Simulation summary

According to HSE06 hybrid DFT, interstitial O in amorphous InGaZnO4 (at a site where it rests at charge 0 as a peroxide ion, with O bonded to Ga at 1.94 Å, Ga at 2.32 Å, and O bonded to Ga at 1.89 Å, Zn at 2.27 Å, Zn at 2.36 Å) (remark: a learned potential made the glass; not checked against measurements, and a related check on crystals missed; the RPA puts such levels lower in energy; one site in one model) has a transition level below conduction band (0/-2) of 1.12 eV.

According to r2SCAN+rVV10 with HSE06 band edges, Ge on Se's site in 2H-WSe2 [P63/mmc] has a highest stable charge of 0.00 e and a lowest stable charge of -2 e.

At the optB88-vdW//r2SCAN+rVV10 level, a full inhibitor layer of trimethoxy(phenyl)silane (bound by SiPh(OMe)3 + H* → SiC8H11O2* + CH4O) on amorphous SiO2 with 4.1 OH per nm² (1.45 nm² cell, 2.1 molecules per nm²) (remark: r2SCAN+rVV10 missed its lab check on layers' densities and losses; one patch of a glass that a learned potential made; the slab has a lower form; this layer may not form) shows a mean reaction energy per molecule of -0.99 eV and a reaction energy of putting back the most weakly held molecule of -1.24 eV.

According to CCSD(T)//ωB97X-D3(BJ), the electron-attachment-induced cleavage of vapor-phase SiFClBr2 into neutral SiClBr2 and the atomic fluorine anion (remark: not checked against measurements) has a thermochemical threshold energy at 0 K of 3.18 eV.

At the rev-vdW-DF2 level, an ordered monolayer of the silanetriol C12H28O3Si (O-H* + R-Si(OH)3 → O-Si(OH)2R* + H2O, R = dodecyl) on 4H-SiC(0001), with one OH on each top Si atom (4.07 molecules per nm², 1 per cell) (remark: this kind of calculation missed its lab check; on the hexagonally stacked one of this polytype's two terraces; the silanes aren't cross-linked) shows a monolayer thickness (from the uncoated surface's top atom to the molecules', not counting H) of 13.2 Å.

According to LAK on r2SCAN geometries, a metal with a share of the trapped electrons at an O vacancy holding one H (charge -1; with two electrons trapped on metals) in a-In–Ga–Zn–O with cation ratio In:Ga:Zn = 1:1:4 (remark: such values missed their lab check; a learned potential made the glass; most sites may ionize in a larger cell; some sites include a lasting rearrangement of the glass; most sites are probably less stable than at charge +1) has a size of the quadrupole coupling C_Q of ⁶⁷Zn (mean over 10 sites where that is Zn) of 26.8 MHz, a size of the quadrupole coupling C_Q of ⁶⁷Zn (lowest of 10 sites where that is Zn) of 12.3 MHz, a size of the quadrupole coupling C_Q of ⁶⁷Zn (highest of 10 sites where that is Zn) of 44.6 MHz, a scatter (1σ) of the size of the quadrupole coupling C_Q of ⁶⁷Zn (over 10 sites where that is Zn) of 13.2 MHz, a size of the quadrupole coupling C_Q of ⁶⁷Zn (mean over the 3 sites where it's bonded to 2 O) of 41.3 MHz and a size of the quadrupole coupling C_Q of ⁶⁷Zn (mean over the 6 sites where it's bonded to 3 O) of 21.1 MHz.

According to HSE06 on r2SCAN geometries, the perfect a/2⟨110⟩ edge dislocation with a ⟨110⟩ line on {001} in ZnS [No. 216] (Burgers vector 1/2⟨110⟩, line along ⟨110⟩, glide plane (001), lowest core structure found, dipole array with cores 19 Å apart) (remark: not checked against measurements; the crystal between the cell's cores is strongly sheared) has a line energy (core and elastic parts, mean of the S and Zn cores) of 1.150 eV/Å.

At the r2SCAN+rVV10 with HSE06 band edges level, interstitial C in cristobalite-like GeSe2 [I-42d] (remark: a lower state may be missing) shows a zero phonon line (hole capture at charge -1) of 1.85 eV, a relaxation energy (hole capture at charge -1) of 0.27 eV, a mean phonon energy (hole capture at charge -1) of 55 meV, a classical barrier to nonradiative capture (hole capture at charge -1) of 2.27 eV and an emission width at 300 K (hole capture at charge -1) of 0.33 eV.